DFT results

When V3PtB4 [Pmmm] (-1.5% biaxial strain in the (001) plane) is calculated with DFT-r2SCAN, the average DOS within approximately ±0.2 eV of the Fermi level is 0.770 states/eV per atom, the total energy per atom referenced to zero strain is 5.279 meV/atom and the average in-plane stress (σxx + σyy)/2 (tensile > 0) is -5.666 GPa.
We ran HSEsol on monoclinic La3Sn4Ge2 [C2/m] (in the La3Al4Ge2 lattice) and found that its average DOS within approximately ±0.2 eV of the Fermi level is 0.500 states/eV per atom.